Simulation summary

Task: estimate the harmonic transition-state theory on rev-vdW-DF2 result for Ti(NH₃)Br₂* → Ti(HBr)(NH₂)Br* on N/Ti-terminated TiN(100) (remark: this method missed its lab check on barriers).
Answer: log10 of the forward rate constant in s⁻¹ at 200 °C -3.0, log10 of the forward rate constant in s⁻¹ at 300 °C -0.2, log10 of the forward rate constant in s⁻¹ at 400 °C 1.8 and 300 °C reverse rate constant, log10(k/s⁻¹) 10.7

Task: estimate the r²SCAN result for aluminum-on-nickel-site plus nickel monovacancy pair in Al₃Ni₂ [P3̄m1] (remark: not checked against measurements; a lower path may exist).
Answer: migration volume along c 6.0 Å3, harmonic TST attempt frequency (Vineyard) for hops along c 6.5 THz and absolute value of the imaginary vibrational frequency at the transition state for the jump along the c axis 1.8 THz

Q: What does r²SCAN give for a freestanding 0.71-nm-thick (100)-oriented thin film of cobalt disilicide [Fm3̄m] (5 atomic layers thick, Si-terminated top and bottom, top side covered with 7.1 ordered F adatoms per nm², current in the [011] direction at 300 K) (remark: not checked against measurements)?
A: The Sharvin conductance per unit width with EF shifted by -0.2 eV is 7.55 G₀/nm, the Sharvin conductance per unit width with EF shifted by -0.1 eV is 6.82 G₀/nm, the Sharvin conductance per unit width with EF shifted by +0.1 eV is 6.91 G₀/nm and the Sharvin conductance per unit width with EF shifted by +0.2 eV is 6.71 G₀/nm.

Task: estimate the PBE0-D3(BJ) result for the gas-phase reaction SiH2Me2 → SiHMe2 + H.
Answer: reaction enthalpy for bond cleavage at 298 K 371.0 kJ mol⁻¹ and entropy of reaction at 298 K and 1 bar 125 J/(mol K)

Task: estimate the r²SCAN result for wz-AlN with a cation-site Sc concentration of 16.7% ((0001)-oriented film at +1% biaxial strain, single Al₄₀Sc₈N₄₈ special quasirandom structure, lowest unconstrained polarization-switching path found for 48 formula units) (remark: not checked against measurements).
Answer: energy barrier to polarisation reversal, ΔEb 70.6 meV per formula unit

Task: estimate the DD-r2SCAN result for Si on Hf's site in HfO2 [Pca21] (in its lowest form at each charge) (remark: the supercell may bias an open shell's anisotropy; not checked against measurements).
Answer: lowest diagonal component of the elastic dipole tensor in its principal axes, for charge state -1 and a Fermi level at the valence band edge (positive if it swells the crystal) 2.9 eV, middle eigenvalue of the elastic dipole tensor, charge state -1, EF at the valence band maximum (positive for lattice expansion) 4.6 eV and largest principal elastic dipole component, q = -1, Fermi level referenced to and set at the VBM (positive sign for lattice dilation) 7.3 eV

Q: What does DD-PBE0 on HSE06 geometries give for a sodium atom occupying a gallium lattice site (Na_Ga) in gallium mononitride (charge -1, spin 1/2, about Cs symmetry, nucleus: Ga with 4 N at 1.94 to 1.95 Å, 3.43 Å from the atom with the most spin) (remark: the isotropic part lacks core polarization)?
A: The isotropic hf interaction constant a of ⁶⁹Ga is -10.1 MHz and the b(⁶⁹Ga) (axial hf term, A∥ = a + 2b) is 0.49 MHz.

Q: What does scalar-relativistic r2SCAN give for an isolated Ne⁰–S⁰ atom pair (lowest electronic state found, unrestricted calculation) (remark: spin-contaminated, so the true ground state's may differ)?
A: The Nα − Nβ at R = 0.5 Å is 0.00.

Q: What does rev-vdW-DF2 give for the H in-diffusion saddle point at the (111)-oriented Ir surface (H at 1.7 at./nm², between its strongest binding sites 0 to 2.15 Å and 2.15 to 4.3 Å under the surface)?
A: The vibrational wavenumber of H in the frozen host (lower of two modes normal to the path) is 1682 cm^-1 and the higher of the two H vibrational frequencies perpendicular to the path (host atoms fixed) is 1696 cm^-1.

Q: What does r2SCAN on HSE06 geometries give for C on N's site next to P on Si's site in beta-Si3N4 [P63/m] (charge -1, spin 1/2, on the N site with 3 Si at a mean 1.74 Å, about Cs symmetry, nucleus: Si with 4 N at 1.74 to 1.77 Å, 3.02 Å from the atom with the most spin) (remark: this charge is never the stable one)?
A: The net spin within the atom's Voronoi cell is 0.009 electrons.

Task: estimate the transition-state theory on optB88-vdW//r2SCAN+rVV10 result for HfCl4 adsorbed on a full inhibitor layer of acetic acid (bound by AcOH + OH* → C2H3O2* + H2O; 5.7 per nm²) on wurtzite CoO(0001) with 5.7 bridging OH per nm² (a model of native cobalt oxide) (cell footprint 1.40 nm², gas pressure set to 10 Pa) (remark: not checked against measurements; this method nearly closes the oxide's gap; with estimated vibrations).
Answer: log₁₀ of the equilibrium fractional surface coverage of the undissociated molecule at 250 °C, reactions excluded -9.3

Q: What does RPBE//rev-vdW-DF2 give for the CH₃C(O)N + O → CH₂C(O)N + OH reaction with all species adsorbed on Cu(111) (remark: not checked against measurements)?
A: The reaction energy with each species adsorbed separately is 1.04 eV.